Task: estimate the GW (G0W0 from r²SCAN) result for Na2InSbIBr5 (P1).
Answer: theoretical band-gap energy 3.03 eV

Task: estimate the PET-OMAD-S (machine-learned potential) result for trigonal Rh2RuSc3 (P-3m1, no. 164).
Answer: atomic volume 16.0 Å^3/atom

Q: What does r²SCAN+rVV10 give for trigonal S2SnTe2W (P3m1, no. 156)?
A: The atomic volume is 25.3 Å^3/atom.

Task: estimate the r2SCAN result for orthorhombic PbSSe2Sn3Te (Pmm2, no. 25).
Answer: theoretical density 6.347 g/cm^3, mean NN distance 2.900 angstrom, a-axis length 4.284 angstrom, lattice constant b 6.140 angstrom, lattice constant c 8.763 angstrom and average nearest-neighbor distance around Pb (CN = 6) 3.095 angstrom

Q: What does vdW-DF3-opt1 give for orthorhombic gallium vanadate (Cmcm, no. 63)?
A: The electron band mass is 2.61 m0.

Q: What does DD-r²SCANH give for Sc4SiO8 (C2/m)?
A: The theoretical smallest valence-to-conduction band gap at the same k-point is 6.532 eV.

Task: estimate the rVV10 result for monoclinic Ga2In2SSe2Te (Cm, no. 8).
Answer: Voigt–Reuss–Hill shear modulus 14.89 GPa, Young's modulus (Voigt–Reuss–Hill average) 38.13 GPa, highest zone-center phonon frequency of the computed cell 272.2 1/cm, E_mix (ref. In2Ga2Se3Te and In2Ga2S3Te, both Cm) 9.357 meV atom⁻¹ and ν_VRH 0.281

Task: estimate the MACE-MPA-0 (machine-learned potential) result for rhombohedral Al5As4Bi3In2 (R3m, no. 160) (remark: without LO-TO splitting).
Answer: maximum zone-center phonon frequency (no LO-TO splitting) 340 1/cm

Q: What does rVV10 give for monoclinic Br3ClSe4V4 (Cm, no. 8) (remark: doubtful: the cell and its end members may not have kept one structure)?
A: The E_mix (ref. VSeBr and VSeCl, both P21/m) is -6.369 meV atom⁻¹.

Q: What does r2SCAN give for orthorhombic BaInPtSn2 (Imm2, no. 44) ((001) biaxial strain, ε = +0.8%)?
A: The maximum first-shell bond length around indium is 2.728 angstrom and the strain perpendicular to the (001) plane is -0.781 %.

Q: What does r2SCAN give for BaAuZn2Sn (I4mm)?
A: The E_f is -0.50 eV atom⁻¹.

Q: What does PET-OMat-S (machine-learned potential) give for BaCo2Si2 (I4/mmm)?
A: The bulk elastic modulus is 75 GPa.

Q: What does HSE06+D3 give for orthorhombic trifluorosilane (Cmc2_1, no. 36) (at 3 GPa)?
A: The maximum first-shell bond length around hydrogen is 1.445 angstrom and the volume change is -23.82 %.

Task: estimate the HSE06 result for trigonal C4SiTiV2 (P3m1, no. 156) (ε_[0001] = +0.75%, uniaxial) (remark: without LO-TO splitting).
Answer: maximum zone-center phonon frequency (no LO-TO splitting) 764 1/cm

Q: What does TM give for trigonal GaMg6Pd2 (P-3m1, no. 164)?
A: The DOS near EF (about ±0.2 eV) is 0.286 states/eV per atom.

Task: estimate the r2SCAN result for trigonal Ba2O9Sn2SrTi (P-3m1, no. 164).
Answer: highest zone-center phonon frequency of the computed cell 781.5 1/cm